Calculated properties

Crystal & Space group & Functional & Plasma frequency [eV] & √⟨v_F²⟩ [×10⁵ m/s] & ρ$_{0λ}$ product [×10⁻¹⁶ Ω m²] & Plasma frequency along the direction where it is lowest [eV] & Plasma frequency along the direction where it is highest [eV] & Resistivity scaling figure of merit ρλ for the best axis [×10⁻¹⁶ Ω m²] \\
\hline
Al$_{3}$Ca$_{2}$Rh$_{2}$ & C2/m & r2SCAN meta-GGA & 3.91 & 5.32 & 18.0 & 2.89 & 4.90 & 12.6 \\
As$_{4}$La$_{2}$PdRh$_{3}$ & P$\bar{4}$m2 & r2SCAN meta-GGA & 3.45 & 4.07 & 17.9 & 2.32 & 3.89 & 14.3 \\